First-principles data

Compound & Space group & Case & Functional & Remark & Result \\
\hline
α-cristobalite SiO$_2$(101) with a single-silanol density of 4.9 nm⁻² & - & band of the O-H stretch of weakly hydrogen-bonded OH bonded to Si (one mode per cell) at the reacting site before the step O-HfCl3* + tBuOH → O-HfCl2(OtBu)* + HCl (earlier: HfCl4 binds at O-H and loses Cl as HCl), cell covering 1.6 square nanometres & rev-vdW-DF2 & such values missed their lab check in r2SCAN+rVV10 & harm. freq. 3642 cm-1 \\
abstraction reaction Ta(CH$_3$)$_3$Cl$_2$ + CH$_3$ → Ta(CH$_3$)$_3$Cl + CH$_3$Cl in the gas phase & - & - & ωB97M-V//ωB97X-D3(BJ) & - & Eckart tunnelling factor κ at 100 °C for the highest TS 1.3; Eckart tunnelling factor κ at 200 °C for the highest TS 1.2; Eckart tunnelling factor κ at 300 °C for the highest TS 1.1; Eckart tunnelling factor κ at 400 °C for the highest TS 1.1 \\
a-GeO$_2$ & - & one He atom, at one cell's bottleneck, in a ring of 6 Ge and 6 O atoms, centred 2.1 Å from the nearest atom of the undisturbed glass, closest contact He to O 2.43 Å & r2SCAN+rVV10 & not checked against measurements; a learned potential made the glass & permeation barrier (highest point on the lowest-barrier path through the glass, relative to the free gas) 0.17 eV; diffusion barrier (highest point on the lowest-barrier path through the glass, relative to the lowest-energy site) 0.21 eV; ZPE correction to the permeation barrier 0.04 eV \\
sixth intermediate in the aqueous cleavage of the Si-N bond of SiF2-NH in the ring SiF2NH(SiH2NH) (a cluster model of silicon nitride) by water (helped by H3PO4) & - & 3 further explicit waters, etchant at 1 mol/L, associative path; at this point: adduct & B3LYP-D4/C-PCM & - & Si-N bond distance (bond to the leaving group) 2.110 Å; silicon–oxygen distance in the new bond 1.648 Å; entering group–reaction centre–leaving group bond angle 89 deg \\
wurtzite ZnO & #186 & cobalt-for-zinc substitution, total spin moment of 4 μB in the +1 charge state and 3 μB in the 0 charge state & DFT-r2SCAN & this method missed its lab check & donor level (+1/0) above E$_v$ 0.58 eV; donor ionization energy (+1/0) 0.68 eV \\
c-BN & - & interstitial indium ($\mathrm{In_{i}}$) diffusion, path: the lowest for long-range travel, charge +1 & DFT-HSE06 & not checked against measurements & lowest principal value of the elastic dipole difference, saddle point minus orientation-averaged ground state (positive = expansive) -22.5 eV; intermediate principal value of the saddle-point elastic dipole tensor relative to the orientation-averaged ground state (positive = expansive) 5.4 eV; highest principal value of the activation elastic dipole tensor (saddle point minus orientation-averaged ground state, positive for expansion) 20.6 eV \\
initially unpassivated niobium (110) surface with fluorine adsorbed to an areal density of 13.0 atoms/nm² & - & simulation cell with a 0.92 nm² cross-section parallel to the surface & r2SCAN+rVV10 & - & mean atoms-in-molecules (AIM) charge by Bader partitioning for added F with Nb coordination number 3 -0.75 e; mean F-Nb bond distance for added F coordinated to 3 Nb 2.226 Å \\
Si substituting for Cu at the coincidence interface of Al-terminated θ-CuAl2(001) with N-terminated WC-type TaN(0001) & - & one solute atom per 1.08 nm², matched at 3:15 surface cells, rotated by 15°, TaN strained by 0.1% and -3.7% & DFT-PBEsol & the same calculation in r2SCAN missed its lab check; an idealized interface, with no sites tried inside the TaN; may depend strongly on the coverage; the conductor would break within itself first; the fracture surfaces are metastable & effect of solute on work of separation, per solute atom, Rice-Wang (positive = cohesion-enhancing, negative = embrittling), CuAl$_2$-side fracture surface carrying the solute -0.04 eV \\
beta-Ga$_2$O$_3$ & #12 & nitrogen–nitrogen complex ($\mathrm{N_{O}}$–$\mathrm{N_{O}}$), charge +2, at a 3-fold site of O, Ci symmetry, atom: one of the defect's two N, with 1 N and 2 Ga as neighbours & DFT-r2SCAN & - & on-site force constant along the stiffest axis (all other atoms fixed) 65.5 eV/Å²; on-site IFC (intermediate axis, other atoms fixed) 21.0 eV/Å²; on-site force constant along the softest direction (all other atoms fixed) 8.69 eV/Å² \\
beta-ZrF$_4$ (100) & - & reaction Zr(OiPr)* + 3 F* → Zr vacancy + ZrF3(OiPr)(g) at a top Zr atom (originally bonded to 6 F), simulation cell with a 1.54 nm² cross-section parallel to the surface & r2SCAN+rVV10 & not checked against measurements & ΔE$_{des}$ of the etch product 3.98 eV \\
bare Ti(0001) & - & O atom (in CO; bonded to C, and to 3 Ti of the surface) of the adsorbed product of the step CoCp(CO)2 → Co(C5H5)(CO)* + CO*, coverage 0.84 per nm² & RPBE ΔSCF on r2SCAN+rVV10 geometries & not checked against measurements; the product may have lower forms & ΔE$_B$(O 1s) + Φ(adsorbate-free surface), relative to gaseous (C5H5)Co(CO)2, O bonded to C -2.19 eV \\
wurtzite GaN with Mg on 8.33% of the cation sites and Ta on 4.17% of the cation sites & - & stress-free, one quasi-random Ga42Mg4Ta2N48 cell, uniform polarization reversal through the layered hexagonal structure & HSE06 on r2SCAN+rVV10 geometries & - & calculated bandgap energy (at the transition state) 2.66 eV \\
monoclinic (P21/c) Hf0.5Zr0.5O2 with S on 6.25% of the anion sites & - & stress-free, one quasi-random Hf16Zr16O60S4 cell & HSE06 on r2SCAN+rVV10 geometries & not checked against measurements & offset of the highest occupied level from that of the polar Pca2_1 phase, aligned at the anions 0.38 eV; CBO with respect to the polar Pca21 phase, aligned at the anions 0.02 eV \\
fluorite CaF$_2$ & - & zirconium-for-calcium substitution & DD-RSH-CAM & less sure for a partly filled d or f shell; the host's gap may be too wide & transition level (0/-2) above E$_v$ 12.10 eV; transition level (0/-2) below E$_c$ 1.24 eV \\
otherwise H-covered Si(110) & - & band of the rock of GeH3 bonded to Ge (mixed with the motion of the slab's own bonds; one mode per cell) at the reacting site after the step Ge2H6(g) → Ge2H5* + H* (at two bonded surface atoms (bare Si and bare Si)), 1.3 nm² cell & r2SCAN+rVV10 & the product may have lower forms & contribution of the assigned motion to the band 64 % \\
initially bare amorphous HfO2, then modified (O replaced by 2 Cl: 2.5 per nm²) & - & recoil ejection of HfCl from the surface, kick along the outward normal to the group HfCl as a whole with ligands that it shared with its neighbours, which has 3 Hf-O, 3 Hf-Cl and 1 Cl-Hf bonds to the surface and whose Hf lies 3.63 Å below the highest atom, 1.19 nm² cell at 0 K & r2SCAN molecular dynamics & not checked against measurements; may be off, as the trajectory didn't conserve energy well; it passes close to another atom; a learned potential made the glass; the threshold for a recoil of one of its atoms alone could be quite different & ejection threshold energy, Hf leaving as HfCl$_4$ 18.8 eV \\